When a (110)-oriented surface of FeRhPd (space group P4/nmm) (slab thickness = 3.8 Å) is calculated with BLYP (remark: doubtful: it includes the strain energy of another functional's geometry), the surface energy is 1.43 J/m².

When a (010)-oriented surface of Pt<sub>5</sub>PdGe<sub>2</sub>Si (space group Amm2) (slab thickness = 11.4 Å) is calculated with DFT-r2SCAN, the surface energy is 1.35 J/m².

When the (010) surface of Sr2CaAu (space group Pnma) (20.6 Å film) is calculated with DFT-r2SCAN, the surface energy is 0.45 J/m².

We ran WC on the (110) surface of ReGaSi (space group P4/nmm) (4.5 Å film) (remark: doubtful: it includes the strain energy of another functional's geometry) and found that its surface energy is 2.20 J/m².